Formula  Symmetry  System  Functional  Remark  Result
NbAu2  P6/mmm  (10-11) surface  the study of adsorption in BEEF-vdW (on RPBE's structures)  -  standard deviation σ_BEEF of the binding energy of adsorbed CO 0.13 eV
Ba4Te3 (barium telluride)  No. 220  -  DFT-r2SCAN  -  magnetic moment 0.28 Bohr magnetons per atom
La-Mg-Cu compound LaMg4Cu2  No. 136  (211) facet  DFT-r2SCAN  -  surface energy γ 0.93 J/m^2
LaRh5Si2 (lanthanum rhodium silicide)  No. 71  -  DFT-r2SCAN  -  shear modulus 67 GPa; tensile modulus 178 GPa
Tb2PdGe2 (terbium palladium germanide)  No. 12  -  r2SCAN+rVV10, for its lowest face  -  surface energy 1.16 J/m^2; electron work function 3.22 eV
HfTi4N4  C2/m  -  r2SCAN+rVV10  -  shear modulus 133 GPa; tensile modulus 336 GPa
MgRu2O6 (magnesium ruthenium oxide)  No. 136  (110) facet, slab: large  DFT-r2SCAN  -  H adsorption energy (r2SCAN) -2.189 eV
Ta-Mo-Fe compound Ta4MoFe  No. 123  -  DFT-r2SCAN  -  atomic volume 16.4 Å³ per atom
Ba5Zn2  C2/c  -  r2SCAN+rVV10  -  magnetic moment 0.00 Bohr magnetons per atom
(101)-oriented Li2ZnSiTe4 surface  No. 121  -  DFT-r2SCAN  -  valence band maximum below the vacuum level 4.94 eV
Sr2Hf7O16 (strontium hafnium oxide)  No. 148  -  PBE0  -  calculated Eg^dir 7.10 eV; density 8.92 g/cm^3; energy above the lowest-energy combination of other phases -1 meV per atom
Y3WO7 (yttrium tungsten oxide)  No. 20  -  DFT-HSE06  without spin-orbit coupling  minimum vertical separation between the two lowest conduction bands near the CBM (HSE06, up to 5 eV) 0.54 eV